Computed values

B3LYP-D4/C-PCM run on Si-O bond breaking by H₃PO₄(aq) in SiO₂ modeled as a Si(OH)F₂-OSiH₃ cluster, with 6 extra explicit water molecules and 1 M etchant, via an associative route (remark: this method missed its lab check) finished: free-energy increase ΔG at 25 °C between the two states identified by ωB97M-V as setting the barrier = 44.2 kJ/mol
B3LYP-D4/C-PCM run on H₂PO₄⁻-induced splitting of the B–O bond in the borosilicate glass model BF₂-OSi(OH)₃ under aqueous conditions, with 3 extra explicit water molecules and 1 M etchant, via an associative route (remark: this method missed its lab check; rough, as its top isn't a saddle) finished: free-energy increase ΔG at 25 °C between the two states identified by ωB97M-V as setting the barrier = 78.7 kJ/mol
B3LYP-D4/C-PCM run on the aqueous cleavage of the Si-O bond of Si(OH)2F-OH by two HF, 3 further explicit waters, etchant at 1 mol/L, its parts already together, associative path (remark: this method missed its lab check) finished: free-energy increase ΔG at 25 °C between the two states identified by ωB97M-V as setting the barrier = 45.2 kJ/mol